Simulation summary

r2SCAN gives CrCoGe (Pnma) a ΔH_f of -0.1 eV per atom.

r2SCAN+U gives V2CuRa2F12 (P1) a ΔH_f of -3.3 eV per atom.